Computed values

orthorhombic PtPdSi2 (platinum palladium silicide) (space group Pmn21), +2% biaxial strain in (010), no Poisson relaxation / DFT-LDA / computed bandgap: 0.00 eV
Ca3Pb (space group Pm-3m), +0.8% uniaxial strain along [001] / DFT (PBEsol) / computed bandgap: 0.00 eV